Formula  Space group  Method  Remark  Result  experiment
Np2O2BrCl  P4mm  r2SCAN meta-GGA  -  volume 20 Å³ per atom  -
NiRh2Pt  P4/mmm  r2SCAN meta-GGA  -  interband ε2 (0.5 eV) 117; interband ε2 (0.75 eV) 84; interband ε2 (1 eV) 61; interband ε2 (1.25 eV) 48; interband ε2 (1.5 eV) 43; interband ε2 (2 eV) 27  -
Rb3Ta2AsS11  Cc  r2SCAN+rVV10  -  bulk over shear modulus 1.75; longitudinal sound speed 3.01 km/s; transverse sound speed 1.72 km/s; mean sound speed 1.91 km/s; Debye temperature 192 K; minimum lattice thermal conductivity 0.41 W/(m K)  -
SrAgZn2F8  I-4  r2SCAN meta-GGA  -  magnetisation 0.073 T  -
triclinic Y3RhPd  P-1, no. 2  r2SCAN meta-GGA  -  states at the Fermi level 0.71 per eV per atom  -
monoclinic Sr2EuPtO6  P21/c, no. 14  HSE06 hybrid DFT  -  theoretical band gap 0.9 eV  -
hexagonal Ti4C3Sb  P63/mmc, no. 194  r2SCAN meta-GGA  metallic, and in good metals electrons carry most of the heat  bulk over shear modulus 1.58; longitudinal sound speed 7.70 km/s; transverse sound speed 4.51 km/s; mean sound speed 5.00 km/s; Debye temperature 643 K; minimum lattice thermal conductivity 1.7 W/(m K)  -
CsScUS5  Cmcm  r2SCAN+rVV10  -  electrons per atom (filled shells, S 3p) 4.5; band centre from the valence band top (filled shells, S 3p) -3.11 eV  -
AgBS2  R3c  r2SCAN meta-GGA  -  electrons per atom (filled shells, Ag 4d) 9.9; band centre from the valence band top (filled shells, Ag 4d) -2.95 eV; electrons per atom (filled shells, B 2p) 2.3; electrons per atom (filled shells, S 3p) 4.5; band centre from the valence band top (filled shells, S 3p) -3.43 eV  -
rhombohedral Sr2Ni2Si  R-3m, no. 166  HSE06 hybrid DFT  -  theoretical band gap 0.0 eV  -
R-niobium(V) oxide  -  r2SCAN shifted to the HSE06 gap  -  refractive index at 589 nm (along b) 2.11; refractive index at 589 nm (at 11° from a) 2.12; refractive index at 589 nm (at 12° from c) 2.31  Nb2O5 (B, C2/c): refractive index 2.64 (at 632.8 nm)
Cs2CeSnS4  P2/m  r2SCAN+rVV10  -  electrons per atom (filled shells, Cs 5p) 6.0; band centre from the valence band top (filled shells, Cs 5p) -9.03 eV; electrons per atom (filled shells, Ce 5d) 2.1; electrons per atom (filled shells, Ce 4f) 1.0; band centre from the valence band top (filled shells, Ce 4f) -1.37 eV; electrons per atom (filled shells, Sn 5s) 1.9  -